ordered Hf0.25Zr0.75N (Pm-3m) by PBEsol -> lowest zone-centre optic mode frequency (negative when imaginary) 167.0 cm⁻¹
ordered InP0.5As0.5 (P3m1), uniaxial [0001] strain of -1.5%, laterally clamped by GFN1-xTB (tight binding) -> lowest zone-centre optic mode frequency (negative when imaginary) 26.53 cm⁻¹
Fe3CoNi8 (P2/m) by PBE -> lowest zone-centre optic mode frequency (negative when imaginary) 113.7 cm⁻¹
ZnGeN2 (R3m), at a pressure of 6 GPa by PBEsol -> lowest zone-centre optic mode frequency (negative when imaginary) 114.5 cm⁻¹
Be2BiCl (P3m1) by LDA (remark: doubtful) -> lowest zone-centre optic mode frequency (negative when imaginary) -186.7 cm⁻¹
CoAl3 (R-3m) by PBE -> lowest zone-centre optic mode frequency (negative when imaginary) 109.8 cm⁻¹
ordered InP0.25Sb0.75 (P3m1) by PET-OMat-S (machine-learned potential) -> lowest zone-centre optic mode frequency (negative when imaginary) 24.48 cm⁻¹
SiGe (R-3m), +3% uniaxial strain along [11-20] by PBE -> lowest zone-centre optic mode frequency (negative when imaginary) 82.06 cm⁻¹
cubic CaF2, ε_[001] = +1%, uniaxial by PBE+D3(BJ) -> lowest zone-centre optic mode frequency (negative when imaginary) 242.5 cm⁻¹
GaAlO3, two-dimensional crystal by PET-OMat-S (machine-learned potential) -> lowest zone-centre optic mode frequency (negative when imaginary) 76.08 cm⁻¹
ordered Zn0.5Hg0.5Se0.5Te0.5 (P3m1) by PBE -> lowest zone-centre optic mode frequency (negative when imaginary) 28.83 cm⁻¹
ScLiSTe (Pmm2) by PET-OMAD-S (machine-learned potential) -> lowest zone-centre optic mode frequency (negative when imaginary) 79.55 cm⁻¹
BaCrSTe (Pmm2) by PET-OMat-S (machine-learned potential) -> lowest zone-centre optic mode frequency (negative when imaginary) -75.82 cm⁻¹
HfTaTiO6 (Imm2) by MACE-MPA-0 (machine-learned potential) -> lowest zone-centre optic mode frequency (negative when imaginary) -127.8 cm⁻¹
ordered Sn0.5Ge0.5S (Cm) by PBEsol -> lowest zone-centre optic mode frequency (negative when imaginary) 56.25 cm⁻¹
Pb2ZnSSe2 (I-4m2), lattice fixed to that of Cd2ZnSSe2 by MACE-MPA-0 (machine-learned potential) -> lowest zone-centre optic mode frequency (negative when imaginary) -70.16 cm⁻¹
ordered Ba0.5Ca0.5Si2 (P-3m1) by PBE -> lowest zone-centre optic mode frequency (negative when imaginary) 93.76 cm⁻¹
GaAlNSb (R3m) by MACE-MPA-0 (machine-learned potential) (remark: doubtful: it relaxed to a cell whose proportions differ from the given one's by over 8%) -> lowest zone-centre optic mode frequency (negative when imaginary) 62.14 cm⁻¹
NaBiO2 (C2/c) by PBE -> lowest zone-centre optic mode frequency (negative when imaginary) 70.72 cm⁻¹
YGaN2 (P3m1) by MACE-MPA-0 (machine-learned potential) -> lowest zone-centre optic mode frequency (negative when imaginary) -209.4 cm⁻¹
Ti2Ru4IrAl3 (P4mm) by SevenNet-0 (machine-learned potential) -> lowest zone-centre optic mode frequency (negative when imaginary) 54.95 cm⁻¹
Zn2InScO5 (P6_3/mmc) by SevenNet-l3i5 (machine-learned potential) -> lowest zone-centre optic mode frequency (negative when imaginary) 39.32 cm⁻¹
SnSSe (P-3m1), +0.5% biaxial strain in the (0001) plane by PBE+D3(BJ) -> lowest zone-centre optic mode frequency (negative when imaginary) 28.55 cm⁻¹
ferroelectric LiNbO3 (R3c), at 3 GPa by PBE -> lowest zone-centre optic mode frequency (negative when imaginary) 141.4 cm⁻¹
AuBiO2 (P4mm) by PBE -> lowest zone-centre optic mode frequency (negative when imaginary) -92.84 cm⁻¹
ScAl2GaO6 (R3) by PBEsol -> lowest zone-centre optic mode frequency (negative when imaginary) 194.2 cm⁻¹
rocksalt RbH, (001) in-plane biaxial strain of +1.5%, no out-of-plane cell relaxation by PBEsol -> lowest zone-centre optic mode frequency (negative when imaginary) 396.4 cm⁻¹
GaZnInO4 (R3m), on the lattice of GaCdInO4 by r2SCAN -> lowest zone-centre optic mode frequency (negative when imaginary) 88.81 cm⁻¹
Al6P5As (P3m1) by GFN1-xTB (tight binding) -> lowest zone-centre optic mode frequency (negative when imaginary) 46.95 cm⁻¹
PtCoAl2 (P4/mmm) by PBE -> lowest zone-centre optic mode frequency (negative when imaginary) 118.3 cm⁻¹
GeHf2N4 (R3m) by PBEsol -> lowest zone-centre optic mode frequency (negative when imaginary) -72.00 cm⁻¹
Hf2WC3 (I4/mmm) by PET-OMat-S (machine-learned potential) -> lowest zone-centre optic mode frequency (negative when imaginary) 104.2 cm⁻¹